Computed values

* BaSrTi2O6 (barium strontium titanium oxide) (Fm-3m), +0.5% biaxial strain parallel to (001): DFT-PBEsol CBM effective mass 0.56 mₑ